Computed values

(114) tetragonal Ta₆MoFe surface in I4/mmm, tetragonal
functional: DFT-r2SCAN
ΔE_ads(H₂O) at the r²SCAN level: -0.79 eV
ΔE_ads(NH₃) at the r²SCAN level: -1.12 eV
adsorption energy of H₂O relative to that of NH₃ at the r²SCAN level: 0.334 eV

(001) orthorhombic Ta₆W₅Ir surface in Immm, orthorhombic
functional: DFT-r2SCAN
ΔE_ads(H₂O) at the r²SCAN level: -0.80 eV
adsorption energy of H₂O relative to that of NH₃ at the r²SCAN level: 0.311 eV

tetragonal RuPt₃ in P4/nmm, tetragonal
functional: DFT-r2SCAN
ΔE_ads(H₂O) at the r²SCAN level: -0.71 eV
ΔE_ads(NH₃) at the r²SCAN level: -1.28 eV
adsorption energy of H₂O relative to that of NH₃ at the r²SCAN level: 0.574 eV

(001) tetragonal Sc₂Mo surface in P4/nmm, tetragonal
functional: DFT-r2SCAN
ΔE_ads(H₂O) at the r²SCAN level: -0.86 eV
ΔE_ads(NH₃) at the r²SCAN level: -0.92 eV
adsorption energy of H₂O relative to that of NH₃ at the r²SCAN level: 0.064 eV

tetragonal W₄Mo₅ in I4/mmm, tetragonal
functional: DFT-r2SCAN
ΔE_ads(H₂O) at the r²SCAN level: -0.63 eV
ΔE_ads(NH₃) at the r²SCAN level: -1.02 eV
adsorption energy of H₂O relative to that of NH₃ at the r²SCAN level: 0.383 eV

LuFe2Co in R-3m, (01-12) surface, slab: large
functional: DFT-r2SCAN
ΔE_ads(H₂O) at the r²SCAN level: -1.14 eV
ΔE_ads(NH₃) at the r²SCAN level: -1.23 eV
adsorption energy of H₂O relative to that of NH₃ at the r²SCAN level: 0.094 eV

(001) monoclinic Co₂PS₃ surface in P2₁, monoclinic
functional: DFT-r2SCAN
ΔE_ads(H₂O) at the r²SCAN level: -0.69 eV
ΔE_ads(NH₃) at the r²SCAN level: -0.93 eV
adsorption energy of H₂O relative to that of NH₃ at the r²SCAN level: 0.234 eV

Cu3SiSe4 in I-42m, (101) surface, slab: large
functional: DFT-r2SCAN
ΔE_ads(H₂O) at the r²SCAN level: -0.70 eV
ΔE_ads(NH₃) at the r²SCAN level: -1.02 eV
adsorption energy of H₂O relative to that of NH₃ at the r²SCAN level: 0.316 eV